First-principles data

Compound	System	Functional	Remark	Core-level Si 2p3/2 binding-energy shift (relative to Si bonded to 4 Br in gaseous SiBr4, after adding the adsorbate-free surface's work function) [eV]
NiSi(010) (clean surface, Pnma indexing, b = shortest axis)	Si atom (in Br3Si; bonded to 3 Br, and to Si of the surface) of reacted SiBr4 (split into Br3Si (on Ni and Si) and Br (on Si)), adsorption density 0.89 nm⁻²	PBEsol ΔSCF on r2SCAN+rVV10 geometries	not checked against measurements; the thin slab distorts; the surface is metastable, as it has a lower form; other products may be lower	-3.09